tetragonal tantalum palladium ruthenium silicide (Ta₂Pd₅RuSi₄) (space group I4/mmm, #139); HISS; mean atomic volume 14.1 Å³/atom
MoP (space group Cmcm), on the lattice of CrP; SevenNet-l3i5 (machine-learned potential); lowest q = 0 optical phonon frequency ν_opt (minus sign if imaginary) 93.30 cm-1
rhombohedral sodium lithium bismuth bromide (NaLi₂BiBr₆) (space group R-3, #148); DFT-r2SCAN; cell parameter a 6.980 angstrom; unit cell dimension c 20.81 angstrom; density ρ 4.116 g/cm3; mean nearest-neighbor separation 2.744 angstrom; shortest Na–neighbor distance in the first coordination shell 2.965 angstrom; longest Na–neighbour distance in the first coordination sphere 2.965 angstrom
trigonal WVSi₂C₄ (space group P3m1, #156); DFT-PBEsol; lowest q = 0 optical phonon frequency ν_opt (minus sign if imaginary) 84.90 cm-1
hexagonal LiO (space group P63/mmc), +2% biaxial strain in the (11-20) plane; DFT-r2SCAN; strain energy Es 3.475 meV atom⁻¹; mean in-plane stress σ∥ (positive = tensile) 3.342 GPa
LaSb2O4I (space group P4/mmm); MACE-MPA-0 (machine-learned potential); lowest q = 0 optical phonon frequency ν_opt (minus sign if imaginary) 10.06 cm-1
tetragonal silver nickel phosphide (AgNiP) (space group I4/mmm, #139); DFT-r2SCAN; density ρ 7.671 g/cm3; mean nearest-neighbor separation 2.370 angstrom; cell parameter a 3.802 angstrom; unit cell dimension c 11.83 angstrom; mean Ag-site bond distance (CN = 9) 2.794 angstrom
orthorhombic Au₃Ag intermetallic (space group Cmmm, #65); DFT (LDA); average DOS within approximately ±0.2 eV of the Fermi level 0.291 states/eV per atom; mean carrier speed at the Fermi energy 12.20 10⁵ m/s